Simulation summary

| formula | symmetry | case | method | result |
|---|---|---|---|---|
| Se8S | C2 | - | r2SCAN+rVV10 | lattice thermal conductivity in its best direction at 300 K by the Boltzmann equation in r2SCAN 3.16 W/(m K) |
| wurtzite BeTe | P63mc | temperature: 300 | r2SCAN meta-GGA | lattice thermal conductivity in its best direction at 300 K by the Boltzmann equation in r2SCAN 61.29 W/(m K); mean lattice thermal conductivity with one isotope of each element at 300 K by the Boltzmann equation in r2SCAN 118.67 W/(m K); share of the heat-carrying phonons' scattering that is by four-phonon collisions at 300 K by the Boltzmann equation in r2SCAN 10.4 %; free path beyond which half of the heat is carried at 300 K by the Boltzmann equation in r2SCAN 138.2 nm; lattice thermal conductivity along a at 300 K by the Boltzmann equation in r2SCAN 61.29 W/(m K); lattice thermal conductivity along b at 300 K by the Boltzmann equation in r2SCAN 61.29 W/(m K) |